Simulation summary

We ran HISS on substitutional Zn on an Al site near the amorphous Al<sub>2</sub>O<sub>3</sub>/amorphous InGaZn<sub>4</sub>O<sub>7</sub> interface (a-Al<sub>2</sub>O<sub>3</sub> side, 5.2 Å from interface 1, site with 4 O nearest neighbors) (remark: one site in one model; a metastable level in HSE06; the same calculation in HSE06 missed its lab check) and found that its (+1/0) charge transition level above the VBM of amorphous InGaZn<sub>4</sub>O<sub>7</sub> is 1.66 eV and its (0/-1) charge transition level above the VBM of amorphous InGaZn<sub>4</sub>O<sub>7</sub> is 1.21 eV.

We ran TASK on an O vacancy with added 2 H near the interface of amorphous HfO2 on amorphous InGaZn4O7 (1.0 Å into the amorphous HfO2 from interface 1) (remark: one site in one model; the passivant doesn't stay bonded at the defect; the defect moves or rebonds away from this site; its depth differs with its charge; the same calculation in HSE06 missed its lab check) and found that its (+4/0) charge transition level above the VBM of amorphous InGaZn<sub>4</sub>O<sub>7</sub> is 2.25 eV.